Ta2ZrO7 (Pa-3) by r2SCAN → position of the strongest infrared absorption line 731 cm⁻¹, integrated intensity of the strongest infrared band 9003 km/mol per formula unit, total integrated infrared absorption intensity per unit volume 73.06 km/mol per Å³, fraction of the total IR intensity in the strongest line 62 %, maximum phonon frequency ω_max at the Gamma point (no NAC) 1009 cm⁻¹
Li2MoO4 (R-3) by r2SCAN → position of the strongest infrared absorption line 833 cm⁻¹, integrated intensity of the strongest infrared band 1475 km/mol per formula unit, total integrated infrared absorption intensity per unit volume 42.08 km/mol per Å³, fraction of the total IR intensity in the strongest line 37 %, maximum phonon frequency ω_max at the Gamma point (no NAC) 928 cm⁻¹
Li3FeF6 (R-3) by r2SCAN (remark: with a line 87% as strong at 137 cm⁻¹) → position of the strongest infrared absorption line 475 cm⁻¹
Mn3Cd2O8 (C2/m) by r2SCAN (remark: with a line 81% as strong at 492 cm⁻¹) → position of the strongest infrared absorption line 414 cm⁻¹
Nb2ZrO7 (Pa-3) by r2SCAN → position of the strongest infrared absorption line 717 cm⁻¹, integrated intensity of the strongest infrared band 9256 km/mol per formula unit, total integrated infrared absorption intensity per unit volume 85.71 km/mol per Å³, fraction of the total IR intensity in the strongest line 55 %, maximum phonon frequency ω_max at the Gamma point (no NAC) 990 cm⁻¹
MnMg4Te4Se (I-4) by r2SCAN+rVV10 (remark: with a line 95% as strong at 265 cm⁻¹) → position of the strongest infrared absorption line 239 cm⁻¹
Mn2TiO4 (P4322) by r2SCAN+U → position of the strongest infrared absorption line 281 cm⁻¹, integrated intensity of the strongest infrared band 1550 km/mol per formula unit, total integrated infrared absorption intensity per unit volume 86.21 km/mol per Å³, fraction of the total IR intensity in the strongest line 22 %, maximum phonon frequency ω_max at the Gamma point (no NAC) 677 cm⁻¹